Calculated properties

At the HSE level, a 4H-SiC(10-10) slab (P63mc, No. 186) (slab thickness 8.0 Å, H-passivated) shows a calculated energy gap of 3.81 eV. As measured, bulk SiC (4H, P63mc) has a band gap of 3.26 eV (indirect).
According to SCAN+rVV10, the (010) surface of Sn6SSe5 (C2/m) (18.9 Å film) has a WF of 4.21 eV.
According to GGA-PBEsol, RuTiSr4O8 (Cmmm, No. 65) has a volume per atom of 13.4 A^3/atom.
At the r²SCAN level, Al5Cr3V (Imm2, No. 44) (remark: doubtful) shows a volume per atom of 14.8 A^3/atom.
According to PBEsol+DMFT, PdCo4Fe5 (P4/m, No. 83) has a largest long-lived d-shell local moment in the paramagnetic state of 2.535 μB and a largest instantaneous d-shell moment m_inst of 2.757 μB.
According to HSE, CoMn2Fe6 (R-3, No. 148) has a calculated energy gap of 0.00 eV.
According to r²SCAN, a thin film exposing the (110) face of NiSe (approximately 9 Å thick) has a WF of 4.80 eV.
At the rVV10 level, a neutral Ge vacancy (site 2 of 3) in Ge3Sb2Se3Te3 (P1) (33-atom cell) shows an electronic DOS in a window of about ±0.4 eV centered on the Fermi energy of 0.276 states/eV per atom.
According to PET-OMat-S (machine-learned potential), a Ni2Co5(001) slab (C2/m, No. 12) (16.2 Å thick layer) has a specific surface energy of 2.58 J/m^2.
According to r²SCAN, a NiPdGe2(010) slab (P21/m, No. 11) (7.0 Å thick layer) has a specific surface energy of 1.38 J/m^2.
At the r2SCAN+rVV10 level, a SnPb4Te5(110) slab (I4/mmm, No. 139) (9.6 Å thick layer) shows a valence band maximum below the vacuum level of 4.50 eV.
At the r²SCAN level, SnSi4 (C2/m) shows a lattice parameter a of 13.27 Å, a b-axis length of 3.993 Å and a c of 9.794 Å.
According to SevenNet-0 (machine-learned potential), Ni substituting for Ru in VMnRuZn (F-43m) (1 in 8) has a substitutional energy of -0.03 eV.
According to HSE, Ni2SrGe2 (Fmmm, No. 69) has an electronic DOS in a window of about ±0.4 eV centered on the Fermi energy of 0.442 states/eV per atom.
According to rVV10, a Hf_Y center (site 3 of 3) in ScY5N6 (C2/m, No. 12) (on 1 of 15 sublattice sites) (remark: doubtful: it includes the strain energy of another functional's geometry) has a substitutional energy of -0.71 eV.
At the TM level, an Al3Pd2Co(101) slab (P4/mmm, No. 123) (11.1 Å thick layer) shows a magnetic moment per atom of 0.05 Bohr magnetons per atom.